DFT results

At the BLYP level, monoclinic Cd6S4TeSe [C2, monoclinic] (remark: doubtful: it includes the strain energy of another functional's geometry) shows an E_mix (ref. Cd3S2Se and Cd3S2Te, both C2/c) of 1.032 meV per atom.